{"compound": "CsLiPbCl4", "space_group": "P21/m", "method": "r2SCAN+rVV10", "valence-band separation Ev1 − Ev2 [eV]": 0.00}